{"formula": "amorphous oxide with a metal composition of In:Ga:Zn = 2:3:1", "case": "O atom (bonded to 4 In; 3.19 Å from the defect) at interstitial H (charge -1; as a hydroxyl; nearest metals Ga at 2.3 Å, Ga at 2.4 Å, Ga at 2.5 Å, In at 2.5 Å and In at 2.8 Å)", "xc": "LAK on r2SCAN geometries", "remark": "such values missed their lab check; a learned potential made the glass; it may ionize in a larger cell; metals trap two of the electrons, and in HSE06 such forms are almost never as stable as charge +1; the sign means little, as η is near 1", "¹⁷O NMR quadrupolar coupling parameter C_Q [MHz]": 1.88}
{"formula": "Ir", "sg": "No. 225", "case": "I bound to a monovacancy, I in 12-fold Ir coordination", "xc": "r2SCAN", "lowest of the three local vibrational mode energies of I (host atoms fixed) [meV]": 12, "intermediate ħω of the three localized I modes in a rigid host lattice [meV]": 12, "ħω_max of the three I modes (fixed host) [meV]": 12}
{"formula": "dysprosium-doped HfO2 in the polar Pca2_1 phase, Dy on 12.5% of cation sites with compensating V_O on 3.12% of O sites", "case": "σ = 0, single SQS configuration, Hf28Dy4O62", "xc": "HSE06", "remark": "not checked against measurements; 4f levels left out", "computed energy band gap (counting any defect levels) [eV]": 5.42}
{"formula": "C-type O3Y2", "case": "substitutional F impurity at the O site (FO), charge 0, spin 1/2, about C1 symmetry, nucleus: Y with 6 O at 2.28 to 2.34 Å, 3.71 Å from the atom with the most spin", "xc": "r2SCAN on HSE06 geometries", "remark": "this charge is never the stable one", "atomic spin population (Voronoi partitioning) [electrons]": 0.115}
{"formula": "Te-doped Ge (Fd-3m, 8.1×10²⁰ cm⁻³, 1.85 at.% substitutional Te)", "case": "periodic dopants in charge state q = 0, undoped lattice parameters from r2SCAN, w/o SOC, CB edge taken as Ec(L)", "xc": "r2SCAN", "remark": "the same calculation in HSE06 missed its lab check; the sampled k-points may miss some valleys", "blue shift of the absorption edge of the undoped host at the same electron concentration in jellium [eV]": 0.633, "optical effective mass of the undoped host with the same number of electrons added in a jellium background [m_e]": 0.213, "unscreened plasma energy Ep of the undoped host with an equal conduction-electron density on a uniform positive background [eV]": 3.24}
{"formula": "reaction Ni(EtCp)* → Ni* + (EtCp)* on Ni/Si-terminated NiSi(111)", "xc": "harmonic transition-state theory on RPBE//rev-vdW-DF2", "remark": "the saddle has no imaginary mode on a rigid slab; DFT didn't follow the whole path", "log10 of the forward rate coefficient in s⁻¹ at 200 °C": 0.4, "log10 of the forward rate coefficient in s⁻¹ at 300 °C": 2.5, "log10 of the forward rate coefficient in s⁻¹ at 400 °C": 4.0, "log10 of the site-normalized backward rate constant in s⁻¹ at unit coverages, 300 °C": 2.7}
{"formula": "gaseous HfBr2", "case": "name: hafnium dibromide", "xc": "ωB97M-V//ωB97X-D3(BJ)", "remark": "spin-contaminated", "E(cation//cation) − E(cation//neutral) [eV]": -0.55, "negative-ion energy change on relaxing from the neutral's geometry [eV]": -0.08}
{"formula": "gas-phase dissociation EtCp⁻ → C5H4⁻ (SMILES [C]1C=CC=C1) + C2H5", "case": "parent molecule: ethylcyclopentadienyl radical", "xc": "ωB97M-V//ωB97X-D3(BJ)", "remark": "not checked against measurements", "D(0 K) [eV]": 4.41}
{"formula": "CdI2-type HfS2", "case": "substitutional Mg impurity at the Hf site (MgHf)", "xc": "r2SCAN+rVV10", "number of singly occupied orbitals in the 0 charge state": 0.0, "number of singly occupied orbitals in the -1 charge state": 1, "number of singly occupied orbitals in the -2 charge state": 0.0}
{"formula": "Si27C18O45H54 model of organosilicate glass (SiCOH) with a methyl-to-silicon ratio of 2:3", "case": "one CH4 molecule, guest at the transition state in a single cell's bottleneck, centred 1.77 Å from the closest atom of the undisturbed network, shortest nonbonded contact H···H = 2.15 Å", "xc": "r2SCAN+rVV10", "remark": "the glass is a bond-switching model; the gas only turns or shifts at the saddle; one of the path's saddles is unconfirmed, so the barrier may be too low; a lower path may be missing; the top is approximate, as no saddle converged", "ω_harm of the guest (7th highest mode, fixed host) [cm⁻¹]": 1330, "ω_harm of the guest (8th highest mode, fixed host) [cm⁻¹]": 1320, "ω_harm of the guest (9th highest mode, fixed host) [cm⁻¹]": 1310, "ω_harm of the guest (10th highest mode, fixed host) [cm⁻¹]": 380, "ω_harm of the guest (11th highest mode, fixed host) [cm⁻¹]": 230, "ω_harm of the guest (12th highest mode, fixed host) [cm⁻¹]": 200}
{"formula": "clean TiN(100)", "case": "surface Ti atom (bonded to 5 N, and to F of the adsorbate; level with the adsorbate-free surface's top heavy atom; one of 4 alike) beside the adsorbed product of the step MoF6 → MoF5* + F*, surface coverage 0.86 nm⁻²", "xc": "r2SCAN on r2SCAN+rVV10 geometries", "remark": "the program warned about the relaxation's electronic state; may be in another magnetic state; the product may have lower forms; may include a change of magnetic state", "Bader charge on Ti in the core-hole state, including the charge of the hole [e]": 1.51, "site-resolved Ti spin moment after core-hole creation [Bohr magnetons]": -1.95}
{"formula": "Ca-doped, O-deficient tetragonal Hf0.5Zr0.5O2 (P42/nmc) with Ca on 6.25% of cation sites and compensating vacancies on 3.12% of O sites", "case": "σ = 0, single SQS configuration, Hf15Zr15Ca2O62", "xc": "r2SCAN+rVV10", "remark": "not checked against measurements; the tetragonal cell is distorted, and is tetragonal only on average", "isotropic aggregate bulk modulus, (KV + KR)/2 [GPa]": 203, "Hill shear modulus, GH [GPa]": 82}
{"formula": "parallel bilayer of BN in Ab Ab stacking", "case": "biaxially strained by -1%, stacking written from the bottom layer up, anion sites capitalized", "xc": "HSE06-D3(BJ) on r2SCAN+rVV10 geometries", "remark": "not checked against measurements; sensitive to the layer spacing, which this method didn't relax", "energy relative to Ab Bc stacking [meV per unit cell]": 21.62}
{"formula": "Ta((CH3)3CN)(N(CH3)2)(NH3) adsorbed on N-terminated ε-TaN(10-11)", "xc": "r2SCAN+rVV10//rev-vdW-DF2", "remark": "the same calculation in rev-vdW-DF2 missed its lab check", "reaction energy to form it from solid tantalum and gaseous CH4, NH3 and H2 [eV]": 0.52}
{"formula": "α-quartz SiO2", "sg": "P3221", "case": "Pt on Si's site, charge +1, spin 1/2, about C2 symmetry, nucleus: O with 1 Si at 1.68 Å and 1 Pt at 1.83 Å, 1.83 Å from the atom with the most spin, mean of 2 alike", "xc": "r2SCAN on HSE06 geometries", "remark": "the ground state is unsure; in a test radical the isotropic part was over 25% off the all-electron value", "isotropic ¹⁷O hyperfine constant A_iso [MHz]": -2.94, "anisotropic ¹⁷O hyperfine coupling constant b (A∥ = a + 2b) [MHz]": -20.9}
{"formula": "Si(100)-(2×1) with H-Si-Si-H surface dimers", "case": "reaction Si-H* + MoCl5 → Si-MoCl4* + HCl (ligand exchange on a hydrogen-ended surface), 1.18 nm² simulation cell", "xc": "RPBE//r2SCAN+rVV10", "remark": "not checked against measurements", "adsorption energy before reaction (negative if bound) [eV]": 0.55, "energy of reaction between isolated reactants and isolated products [eV]": 0.67, "reaction energy to the adsorbed product state, referenced to the separated reactants, before desorption [eV]": 0.88, "desorption energy of the gas-phase product [eV]": -0.22}
{"formula": "hydroxylated monoclinic HfO2(-111), with 2.3 terminal OH and 2.3 bridging OH per nm²", "case": "C atom (bonded to H, C and N; one of 2 alike) of intact adsorbed 1,3-dimethylimidazol-2-ylidene, coverage 0.76 per nm²", "xc": "HSE06 ΔSCF on r2SCAN+rVV10 geometries", "remark": "not checked against measurements", "core-level C 1s binding-energy shift (relative to C bonded to H, C and N in gaseous IMe) [eV]": 0.42}
{"formula": "single Mg atom on free-standing monolayer 1H-MoSe2 with a single Mo vacancy", "xc": "RPBE on r2SCAN+rVV10 geometries", "remark": "the same calculation in r2SCAN+rVV10 missed its lab check", "adsorption energy at the most stable site, relative to the isolated atom (positive = bound) [eV]": 3.97, "energy at the global minimum site vs. adatom on the pristine sheet [eV]": -3.95}
{"formula": "Ru(0001) (clean surface)", "case": "tricarbonyl(1,3-cyclohexadiene)ruthenium adsorbed on a full inhibitor layer of aniline (bound by aniline → C6H6N* + ½ H2; 1.9 per nm²), 1.57 nm² periodic slab, gas held at 10 Pa", "xc": "transition-state theory on optB88-vdW//r2SCAN+rVV10", "remark": "not checked against measurements; with estimated vibrations", "log10 θeq of the intact molecule at 250 °C, neglecting reactions": -5.7}
{"formula": "third intermediate in the aqueous cleavage of the Si-N bond of Si(NH2)2(OH)-N(SiH3)2 (a cluster model of silicon nitride) by HF2⁻", "case": "3 further explicit waters, etchant at 1 mol/L, associative path; at this point: adduct", "xc": "B3LYP-D4/C-PCM", "interatomic distance r(Si-N) for the bond to the departing group [Å]": 2.035, "new-bond length d(Si–F) [Å]": 1.664, "∠(new ligand–central atom–leaving group) [°]": 86}
{"formula": "amorphous oxide with a metal composition of In:Ga:Zn = 2:2:1", "case": "O atom (bonded to 2 In, 1 Ga and 1 Zn at 1.87 to 2.33 Å), pristine, quenched model 4", "xc": "r2SCAN with semicore states", "remark": "such values missed their lab check; a learned potential made the glass", "¹⁷O NMR quadrupolar coupling parameter C_Q [MHz]": -2.54}
{"formula": "gas-phase reaction Al(CH2CHCH2)(CH3)2 → Al(CH2CHCH)(CH3) + CH4", "xc": "optB88-vdW//PBE0-D3(BJ)", "remark": "not checked against measurements", "molar reaction enthalpy at 298 K [kJ mol⁻¹]": 89.5}
{"formula": "m-phase Hf0.5Zr0.5O2 (P21/c), Sn dopant at 6.25% of cation sites, non-charge-compensated O vacancies at 1.56% of O sites", "case": "σ = 0, single SQS configuration, Hf15Zr15Sn2O63", "xc": "r2SCAN+rVV10", "remark": "not checked against measurements", "shortest edge length of the pseudo-cubic unit cell [Å]": 5.095, "median of the three pseudocubic lattice parameters [Å]": 5.209, "longest cell edge in the pseudocubic setting [Å]": 5.276}
{"formula": "amorphous In-Ga-Zn oxide (In:Ga:Zn = 1:3:6)", "case": "O atom (bonded to 1 In, 1 Ga and 1 Zn; 3.33 Å from the defect) at interstitial H (charge +1; as a hydroxyl; nearest metals Ga at 2.4 Å, Zn at 2.6 Å, Zn at 2.7 Å, Zn at 2.8 Å and Ga at 3.2 Å)", "xc": "r2SCAN", "remark": "such values missed their lab check; a learned potential made the glass", "¹⁷O NMR quadrupolar coupling parameter C_Q [MHz]": 3.66, "asymmetry parameter η of the electric field gradient tensor": 0.74}